DFT-r2SCAN gives a potassium atom occupying a zinc lattice site in ZnInGaO4 (No. 160) a Bader charge of the K atom (defect charge -1) of 0.78 e.

r²SCAN+rVV10 gives bis(ethylcyclopentadienyl)ruthenium adsorbed on a full inhibitor layer of acetic acid (bound by AcOH → C2H3O* + O* + ½ H2; 3.9 per nm²), less one molecule per cell, on clean molybdenum (110) surface (1.54 nm² supercell) (remark: not checked against measurements) a molecular adsorption energy (negative if bound) of -1.20 eV.

r²SCAN+rVV10 predicts that N2 adsorbed on Si(100)-(2×1) with one NH2 and one H per dimer, all NH2 on the same side of the row (adsorbed as the whole molecule, 0.85 per square nanometre) has a net Bader charge on the adsorbate of -0.01 e and a vacuum level shift on adsorption of -0.01 eV.

LAK ΔSCF on r²SCAN geometries gives an O atom (bonded to 4 Hf at 2.15 to 2.40 Å; 4.3 Å into the monoclinic HfO2(010) from the electrode's outer plane) in a stack of TiN(001)/m-HfO2(010)/TiN(001) (+3.7 O/nm²) (remark: atoms' shifts narrowly missed their lab check; one small model of the interface; the shift's zero is unsure by a few tenths of an eV) a core-level O 1s binding-energy shift (relative to the mean line 3 to 5.5 Å from the metal in the monoclinic HfO2(010)) of 0.26 eV.

DFT-r2SCAN gives an O atom (bonded to 2 Ga and 1 Zn; 2.87 Å from the defect) at interstitial H (charge -1; as a hydroxyl; nearest metals Ga at 2.4 Å, Zn at 2.5 Å, Zn at 2.5 Å, Zn at 2.7 Å and Ga at 2.7 Å) in amorphous In-Ga-Zn oxide (In:Ga:Zn = 1:3:2) (remark: not checked against measurements; a learned potential made the glass; metals trap two of the electrons, and in HSE06 such forms are almost never as stable as charge +1; includes a lasting rearrangement of the glass; without the cell's charged background, about 0.2 eV higher per unit of positive charge; with the core hole its sign may differ) an initial-state O 1s binding-energy shift (relative to its element's mean in the defect-free film) of 0.04 eV and an initial-state O 1s binding-energy shift (relative to the same atom without the defect) of -0.01 eV.

rev-vdW-DF2 gives solid Zr2(thd)2(OiPr)6 (molecular crystal, space group P-1, 1 formula unit per primitive cell, an ordered model of a disordered crystal) a mean Zr-O bond length of 2.107 Å, a mean bridged Zr-Zr distance of 3.493 Å, a shortest intermolecular H-H contact of 2.22 Å, a shortest intermolecular C-H contact of 2.90 Å and a shortest intermolecular C-C contact of 3.55 Å.

rev-vdW-DF2//PBE0-D3(BJ) predicts that the gas-phase reaction TiBr4 → TiBr3 + Br (remark: not checked against measurements) has a reaction enthalpy at 298 K of 352.5 kJ/mol.

optB88-vdW//rev-vdW-DF2 predicts that the reaction Ru(CH2CHCHCH2)(PhEt)* + O* → Ru(CH2CHCHCH)(PhEt)* + OH* on Ru(0001) (PhEt: ethylbenzene) (remark: the same calculation in rev-vdW-DF2 missed its lab check) has an activation barrier from the separately adsorbed reactants of 1.70 eV.

DFT-r2SCAN gives a platinum-vacancy complex (Pt_{Au}–V_{Au}) in Au (in the energetically most favorable arrangement on its migration route) (remark: a rival form or path lies close; the same calculation in PBEsol missed its lab check) a relaxation volume of -10.6 Å³.

optB88-vdW//r²SCAN+rVV10 predicts that bis(cyclopentadienyl)cobalt adsorbed on a full inhibitor layer of bis(dimethylamino)dimethylsilane (bound by SiMe2(NMe2)2 + H* → SiC4H12N* + C2H7N; 0.7 per nm²) on model SiOCH: methylated a-SiO2, 2.8 Si-CH3 nm⁻², 1.4 OH nm⁻² (1.45 nm² supercell) (remark: not checked against measurements; one patch of a glass that a learned potential made; the slab may have a lower form) has a molecular adsorption energy (negative if bound) of -0.81 eV.

PBEsol on r²SCAN geometries predicts that an interstitial In atom in organosilicate glass (SiCOH) with a single methyl group per Si (mean of per-cell minimum-energy sites) (remark: not checked against measurements; the glass is a bond-switching model) has a transition level above valence band (+1/0) of 3.81 eV.

PBEsol on r²SCAN+rVV10 geometries predicts that anatase TiO2 with 3 Ge for Ti in 8 formula units (one quasi-random cell, stress-free, space group P2, the ideal anatase cell's axes a ≤ b) (remark: not checked against measurements) has a mean Born effective charge of Ge along a of 4.94 e, a mean Born effective charge of Ge along b of 4.94 e, a mean Born effective charge of Ge along c of 4.48 e, a mean Born effective charge of Ti along a of 5.70 e, a mean Born effective charge of Ti along b of 5.70 e and a mean Born effective charge of Ti along c of 5.36 e.

r²SCAN+rVV10 gives one Pt atom on free-standing monolayer 1H-MoSe2 with two Se vacancies, one in each face and as close as they can be (remark: this method missed its lab check) a binding energy (at its deepest site, against the free atom, positive if bound) of 5.50 eV, an energy relative to bulk Pt (at its deepest site) of 0.61 eV and an energy relative to an adatom on the pristine sheet (at its deepest site) of -2.52 eV.

ωB97M-V/SMD//B3LYP-D4 predicts that the breaking of the Si-Sn bond in a cluster model of SiGeSn, SiH2(OH)-SnH3, on reaction with HF in the aqueous phase (plus 3 explicit H2O, etchant conc. 1 M, proceeding associatively) (remark: this method missed its lab check) has a gas-phase electronic part of the Gibbs energy barrier at 25 °C of 17.1 kJ/mol, a continuum solvation part of the Gibbs energy barrier at 25 °C of -23.2 kJ/mol, a zero-point part of the Gibbs energy barrier at 25 °C of 10.8 kJ/mol, a thermal enthalpy part of the Gibbs energy barrier at 25 °C of -1.0 kJ/mol and an entropic (-TΔS) part of the Gibbs energy barrier at 25 °C of 52.2 kJ/mol.

ωB97M-V/SMD//B3LYP-D4 gives the aqueous cleavage of the Si-N bond of Si(NH2)F2-NHSiH3 (a cluster model of silicon nitride) by acid hydrolysis with H3O⁺ (3 further explicit waters, etchant at 1 mol/L, associative path) (remark: this method missed its lab check) an electronic energy of the third intermediate relative to the separated reactants (adduct) of -119.1 kJ/mol, an electronic energy of the fourth transition state relative to the separated reactants (Si-O forms) of -101.5 kJ/mol, an electronic energy of the fourth intermediate relative to the separated reactants (adduct) of -137.8 kJ/mol, an electronic energy of the fifth transition state relative to the separated reactants (Si-N breaks and H transfer) of -87.1 kJ/mol and an electronic energy of the product complex relative to the separated reactants of -162.2 kJ/mol.

scalar-relativistic Hartree-Fock predicts that a pair of neutral Tc and Lu atoms in vacuum (lowest state identified, spin-unrestricted SCF) (remark: unlike r2SCAN's) has a net number of unpaired spins (0.35 Å apart) of 4, a net number of unpaired spins (0.4 Å apart) of 2, a net number of unpaired spins (1.6 Å apart) of 2, a net number of unpaired spins (1.8 Å apart) of 4 and a net number of unpaired spins (2 Å apart) of 4.

HSE06 (partly with r²SCAN force constants) + T-matrix and Boltzmann transport predicts that Be on Al's site in zinc-blende AlP (F-43m) (charge -1, no free-carrier scattering, 1e20 defects/cm³) (remark: the same calculation in r2SCAN missed its lab check on dopants that give free carriers; the defect's scattering is probably a little low) has a mean phonon-defect scattering rate from the force-constant change alone (1 THz) of 0.0031 ns⁻¹, a mean phonon-defect scattering rate from the force-constant change alone (1.5 THz) of 0.024 ns⁻¹, a mean phonon-defect scattering rate from the force-constant change alone (2 THz) of 0.11 ns⁻¹, a mean phonon-defect scattering rate from the force-constant change alone (3 THz) of 0.85 ns⁻¹, a mean phonon-defect scattering rate from the force-constant change alone (4 THz) of 5.0 ns⁻¹ and a mean phonon-defect scattering rate from the force-constant change alone (6 THz) of 4.0 ns⁻¹.

optB88-vdW//rev-vdW-DF2 gives adsorbed CH3CCH on Al-terminated Al3Ta(110) (remark: the same calculation in rev-vdW-DF2 missed its lab check) an adsorption energy (negative if bound) of -1.67 eV and a formation energy (against CH4(g) and H2(g)) of 3.10 eV.

ωB97M-V/C-PCM//B3LYP-D4 predicts that the aqueous cleavage of the Si-H bond of SiH2(SiH3)-H (a cluster model of silicon) by water (3 further explicit waters, in pure water, direct path with no adduct) (remark: this method missed its lab check) has a Gibbs energy barrier at 25 °C (largest rise from the reactants or any minimum reached first) of 139.1 kJ/mol and a log10 of the Eyring rate per bond in s⁻¹ (25 °C, in pure water) of -11.6.

r²SCAN-D4//PBE0-D3(BJ) predicts that the gas-phase reaction Bi(CF3)Cl2 → BiCl2 + CF3 (remark: not checked against measurements) has a bond dissociation enthalpy at 298 K of 171.5 kJ/mol.

LAK ΔSCF on r²SCAN geometries gives an O atom (bonded to 4 Hf at 2.16 to 2.30 Å; 4.6 Å into the monoclinic HfO2(001) from the electrode's outer plane) in a stack of monoclinic HfO2(001) between TaN(001) electrodes (remark: atoms' shifts narrowly missed their lab check; one small model of the interface; the stack has a lower, rebuilt form; the oxide's binding energies are probably too high) a core-level O 1s binding energy (from the Fermi level, calibrated to one measured line) of 531.62 eV.

DFT-r2SCAN gives a Ga atom (with a share of the trapped electrons; neighbours O at 1.80, 1.81 and 1.83 Å; nearest metal Zn at 3.08 Å; 2.48 Å from the defect) at an O vacancy (charge 0; the missing O was bonded to 1 Ga and 3 Zn; nearest metals Zn at 1.4 Å, Zn at 1.6 Å, Zn at 2.0 Å, Ga at 2.5 Å and Zn at 2.9 Å) in non-crystalline In–Ga–Zn oxide with [In]:[Ga]:[Zn] = 1:3:6 (remark: such values missed their lab check; a learned potential made the glass) a quadrupole coupling C_Q of ⁷¹Ga of 55.9 MHz and a field-gradient asymmetry η of 0.26.

r²SCAN+rVV10 + transition-state theory with a kT/h prefactor predicts that V_O near the SiO2/Si(001) interface, model 2 (5.0 Å into the amorphous SiO2 from interface 1, total charge 0, reaction: Si-Si + H2O → Si-OH + H-Si) (remark: one path at one site in one model; may include a change elsewhere in the stack; not checked against measurements) has a log10 of the zero-point-corrected forward rate per second (at 125 °C) of -3.4, a log10 of the zero-point-corrected forward rate per second (at 400 °C) of 3.5, a log10 of the zero-point-corrected reverse rate per second (at 125 °C) of -24.6 and a log10 of the zero-point-corrected reverse rate per second (at 400 °C) of -9.0.

rev-vdW-DF2 with spin-orbit coupling predicts that 2L WS2 (3R, AbA/BcB) (strain: +2% biaxial, stacking order: bottom → top, anions: uppercase) (remark: not checked against measurements) has a valence band maximum relative to the vacuum above (at Γ) of -5.459 eV, a share of the valence band maximum on layer 1 from the bottom of 46 %, a share of the valence band maximum on layer 2 from the bottom of 55 %, a conduction band minimum relative to the vacuum above (at K) of -4.519 eV, a share of the conduction band minimum on layer 1 from the bottom of 100 % and a share of the conduction band minimum on layer 2 from the bottom of 0.00 %.